Calculated properties

r2SCAN+rVV10 run on Cu4HfTe4 [I-42m, No. 121], (101) facet, terminated by half a plane of Cu, with Te beneath, from the bulk band edges finished: ionisation energy = 4.67 eV
r2SCAN+rVV10 run on Sb2Te3 [C2/m, No. 12], (001) facet, terminated by 2 Te, with Sb beneath, from the bulk band edges finished: ionisation energy = 4.89 eV
hybrid DFT (HSE06) run on Ba2SrIn2O6 [I4/mmm, No. 139], (103) facet, Ba-terminated, with O beneath, from the bulk band edges finished: ionisation energy = 3.83 eV
hybrid DFT (HSE06) run on downeyite (SeO2), (110) facet, terminated by half a plane of O, with Se beneath, from the bulk band edges finished: ionisation energy = 8.40 eV
r2SCAN+U run on BaTi8O16 [P-1, No. 2], (010) facet, terminated by 2 O, with 2 Ti beneath, from the bulk band edges finished: ionisation energy = 5.65 eV
hybrid DFT (HSE06) run on CaMg3SiN4 [I41/a], (101) surface, ending in Mg over Mg (out of MgN), MgN, N (out of MgN) and CaMg, from the bulk band edges finished: ionisation energy = 3.75 eV
hybrid DFT (HSE06) run on KHC2O4 [P21/c, No. 14], (010) facet, KO-terminated, with O beneath, from the bulk band edges finished: ionisation energy = 6.82 eV
r2SCAN+rVV10 run on C18H20N4NiO6 [P-1, No. 2], (1-10) facet, terminated by H (out of H2O), with H, half a plane of C, C, H (out of CH), C, H, C (out of CH), H, half a plane of C, CO, H, HO (out of H2O) and N beneath, from the bulk band edges finished: ionisation energy = 4.83 eV